Computed values

matlockite-type ClFSr, (100) slab, 8.3 Å thick by vdW-DF2 (remark: doubtful: it includes the strain energy of another functional's geometry) => surface energy 0.62 J/m²
Cs2SnBr2ClI3 (space group Fmm2) by PET-OMAD-S (machine-learned potential) => maximum phonon frequency at Γ (simulation cell) 259.8 cm^-1, mixing enthalpy with respect to Fmm2 Cs2SnCl3I3 and Fmm2 Cs2SnBr3I3 0.406 meV per atom